First-principles data

HSE06 + one-dimensional multiphonon theory predicts that Te on O's site in monoclinic HfO2 (space group P21/c) (on the O site with 4 Hf neighbours at a mean 2.20 Å, net spin 0 μB at charge +4 and 1 μB at charge +3) (remark: it has rearranged away from the named sites; one charge is never the lowest (negative U); an unsure charge correction; from an extrapolated curve; other routes probably dominate; such values missed their lab check badly, and real capture can be far faster) has an electron trapping cross-section at 300 K, direct multiphonon mechanism, trap charge +4 before capture of 3.2e-18 cm², an electron trapping cross-section at 150 K, direct multiphonon mechanism, trap charge +4 before capture of 1.2e-18 cm², an electron trapping cross-section at 450 K, direct multiphonon mechanism, trap charge +4 before capture of 1.2e-17 cm², a direct multiphonon rate coefficient for electron capture at T = 300 K into the defect with initial charge q = +4 of 3e-11 cm³/s and an activation energy of the electron capture cross-section near 300 K, charge state +4 of 0.07 eV.